Calculated properties

Crystal & Symmetry & Theory & ΔE$_f$ [eV atom⁻¹] \\
\hline
LiFeSi$_2$O$_6$ & #4 & r2SCAN+U & -2.55 \\